DFT results

Tl knocked out of GaSb at +2.2% strain
functional: DFT-PBEsol
vacancy–interstitial pair formation energy: 2.86 eV

(110) CoBe surface [Pm3̄m]
functional: DFT-PBE
E_surf: 2.7 J m⁻²

YAgGe [P6̄2m]
functional: DFT-PBE
heat of formation: -0.7 eV atom⁻¹

SnSe grown at 480 °C with anion share 1, incorporating 35% SnS and 10^19.86 sodium atoms per cm³
functional: r2SCAN
remark: in holes, at the solubility limit
log10 of the doping limit in cm⁻³: 20.39

LaNiSi [I4₁md]
functional: r2SCAN+rVV10
ρ_calc: 6.18 g/cc
energy relative to the most stable decomposition products: -13 meV/atom
cohesive energy (E_coh): 5.39 eV atom⁻¹
density of states at the Fermi energy: 0.80 per eV per atom

CuZnBr₃ [C222]
functional: DFT-HSE06
calculated bandgap energy: 3.0 eV

antimony in silver at −1.5 GPa and 410 °C
functional: PBEsol energies in the five-frequency model
remark: positive pressure is hydrostatic tension
Q (impurity diffusion): 1.71 eV

WC electrode on the HfO₂/SiO₂ bilayer (2 nm/0.4 nm) with 3 N at the O plane and 1 Sc at the cap plane
functional: drift-diffusion with the PBEsol/HSE06 barrier
VGS(th): 0.370 V
Qch/q: 6.33 10¹²/cm²

CdTh(AsO₄)₂ [I4̄m2]
functional: DFT-HSE06
calculated bandgap energy: 5.1 eV

Sc₃NiGa [C2/m]
functional: DFT-r2SCAN
ρ_calc: 4.51 g/cc
cohesive energy (E_coh): 4.40 eV atom⁻¹
density of states at the Fermi energy: 0.72 per eV per atom

AcPtInSn₂ [P4mm]
functional: DFT-r2SCAN
average volume per atom: 26 Å³/atom

NbTe₂I₂ [C2/m]
functional: vdW-DF-cx
heat of formation: -0.4 eV atom⁻¹